{"formula": "hexagonal InMn3Sb5", "sg": "P6/mmm, hexagonal", "xc": "r2SCAN", "remark": "elastically unstable", "elastic modulus c11 [GPa]": 72.7, "elastic modulus c12 [GPa]": 27.9, "elastic modulus c13 [GPa]": 14.6, "elastic modulus c33 [GPa]": 43.5, "elastic modulus c44 [GPa]": -1.3}